{"formula": "boron nitride (BN)", "sg": "F-43m, #216", "case": "recoil event initiated on the nitrogen sublattice, bonded to 4 B, 184-atom cell at 0 K, kicked about 3° off [111], 68° from pointing at a bonded neighbour, on a line that passes 0.2 Å from the B atom 4.7 Å ahead, one trajectory after a recoil of 32.6 eV", "xc": "r2SCAN", "remark": "not checked against measurements", "total formation energy of the relaxed residual defects [eV]": 14.58}
{"formula": "molybdenum disulphide (MoS2)", "case": "recoil event initiated on the sulfur sublattice, 2H polytype, bonded to 3 Mo, 150-atom cell at 0 K, at r2SCAN+rVV10's lattice, kicked along [-1 0.24 0.76 0.03], 38° from pointing at a bonded neighbour, on a line that passes 0.9 Å from the S atom 3.0 Å ahead, one trajectory after a recoil of 18.8 eV", "xc": "RPBE on r2SCAN geometries", "remark": "not checked against measurements", "total formation energy of the relaxed residual defects [eV]": 5.84}